formula  case  functional  remark  result
hydroxyl-terminated MgO(111) slab with 13.1 bridging OH per nm², modified by substituting F for 3.3 OH per nm²  reaction OH(surface) + HF(g) → F(surface) + H2O(g), 0.92 nm² surface cell  RPBE//r2SCAN+rVV10  not checked against measurements  mean reaction energy between zero coverage and this coverage -1.01 eV; average reaction energy from 1.1 per nm² to this coverage -0.99 eV
fluorinated monoclinic HfO2(001) carrying 7.6 μ-F per nm², after 3.8 HF per nm² have adsorbed  reaction HF(g) → HF(surface, split or whole), 1.05 nm² surface cell  rev-vdW-DF2//r2SCAN+rVV10  not checked against measurements; the starting surface has a lower form  mean reaction energy between zero coverage and this coverage -1.50 eV; average reaction energy from 1.9 per nm² to this coverage -1.45 eV